Computed values

1. a regular Si atom (as a self-trapping site) near the interface of SiO2 on the polar faces of 4H-SiC, 5.3 Å into the amorphous SiO2 from interface 2, the C face, (000-1), of 4H-SiC against SiO2, at a site bonded to 4 O, Fermi level at the VBM of 4H-SiC: hybrid DFT (HSE06) (remark: one site in one model; not checked against measurements) formation energy from the neutral site as built (charge 0) 0.00 eV
2. regular Si atom (as a self-trapping site) near the interface of La-doped HfO2/SiO2 on Si(001), 0.3 Å into the amorphous HfO2 from interface 3, the second interface of SiO2 with HfO2, at a site bonded to 5 O, Fermi level at the VBM of Si: DFT (r2SCAN) (remark: one site in one model; a lower state of another sort isn't counted; not checked against measurements) formation energy from the neutral site as built (charge 0) 0.00 eV
3. regular Hf atom (as a self-trapping site) near the interface of amorphous HfO2 on amorphous In3GaZn2O8, 2.4 Å into the amorphous HfO2 from interface 1, at a site bonded to 6 O, Fermi level at the VBM of amorphous In3GaZn2O8: hybrid DFT (HSE06) (remark: one site in one model; includes a wider rearrangement of the stack; not converged with the cell's size; not checked against measurements) formation energy from the neutral site as built (charge +2) -0.93 eV